When Ni₄Cu [R-3m] is calculated with GGA-PBEsol, the density ρ is 9.40 g/cm³, the E_compound − E_competing phases is 11 meV atom⁻¹ and the N(EF) is 1.50 per eV per atom.
When GaTi₄SbO₁₂(100) [Immm] is calculated with r²SCAN, the valence band maximum below the vacuum level is 7.8 eV.
When ordered CrSn₀.₅Ge₀.₅ [P-3m1] is calculated with r²SCAN, the mean atomic volume is 21 Å³/atom.
When Ba2MgMoO6 [Fm-3m] is calculated with r²SCAN, the density ρ is 6.14 g/cm³, the E_compound − E_competing phases is -38 meV atom⁻¹ and the E_coh is 5.74 eV/atom.
When TaMo₂O₆ [P4₂nm] (transition: Néel) is calculated with r2SCAN+U fit to orders, the Néel temperature in the mean-field approximation from a fit to the energies of magnetic configurations is 274 K, the Weiss temperature θ from a fit to spin-configuration energies is 100 K, the magnon bandwidth W from a fit to the energies of magnetic configurations is 101 meV and the magnon velocity vm by energy-mapping analysis is 9.8 km s⁻¹.
We ran r²SCAN on ZrFe₄Be₈ [I4/mmm] and found that its formation energy per atom is -0.2 eV/atom.
When GeSb2O7 [Pnma] is calculated with r2SCAN+rVV10, the magnetic moment is 0.0 μB/atom.
When perovskite InCrO₃ is calculated with r²SCAN, the maximal altermagnetic spin-splitting energy is 0.07 eV, the average AM spin splitting is 0.014 eV and the altermagnetic (AM) stabilisation energy ΔE = min(E_non-AM) − min(EAM) is 3.4 meV per magnetic atom.